DFT results

Formula  System  Method  Remark  Isotropic component of the phosphorus-31 hyperfine tensor [MHz]  b(³¹P) (A∥ = a + 2b) [MHz]
zinc-blende gallium phosphide  P_i, charge 0, spin 1/2, about Cs symmetry, nucleus: P with 4 Ga at 2.36 to 2.39 Å, 3.12 Å from the atom with the most spin, mean of 2 alike  HSE06  the isotropic part lacks core polarization  110  6.98